| compound | space group | system | functional | remark | isotropic ²⁹Si hyperfine coupling a [MHz] | axial ²⁹Si hyperfine coupling b (A∥ = a + 2b) [MHz] |
|---|---|---|---|---|---|---|
| diamond cubic Si | Fd-3m | Cu_Si, charge -2, spin 1/2, about Cs symmetry, nucleus: Si with 4 Si at 2.36 to 2.37 Å, 3.94 Å from the atom with the most spin, mean of 2 alike | PBEsol on HSE06 geometries | the isotropic part lacks core polarization | -19.3 | -3.34 |
| beta-Si3N4 | - | O_N, charge -2, spin 1/2, on the N site with 3 Si at a mean 1.74 Å, about C1 symmetry, nucleus: Si with 1 O at 1.65 Å and 3 N at 1.75 to 1.82 Å, with the most spin | DD-PBE0 on HSE06 geometries | this charge is never the stable one; the isotropic part lacks core polarization | -268 | -25.7 |
| 4H-SiC | P6_3mc | Cr_Si, 4H polytype, charge -1, spin 3/2, on the quasi-cubic site of Si, about Cs symmetry, nucleus: Si with 4 C at 1.86 to 1.91 Å, 3.13 Å from the atom with the most spin | DFT-HSE06 | the isotropic part lacks core polarization | -13.6 | -0.81 |